BeSnF4 (C222_1, no. 20)
functional: r2SCAN
hydrostatic piezoelectric coefficient dh: 0.0 pC/N
maximum shear-mode piezoelectric charge coefficient: 8.6 pC/N
max. thickness-shear k²: 1.2 %

Ca13Mg8Te7O42 (R3, no. 146)
functional: r2SCAN
hydrostatic piezoelectric coefficient dh: 7.0 pC/N
minimum principal converse piezoelectric coefficient d with the field along the polar axis: -3.4 pC/N
maximum shear-mode piezoelectric charge coefficient: 13.9 pC/N
max. thickness-shear k²: 4.1 %